According to r²SCAN, Fe5Si (space group Cmmm) (remark: doubtful: it relaxed to a cell whose proportions differ from the given one's by over 8%) has a magnetic moment of 2.08 μ_B/atom.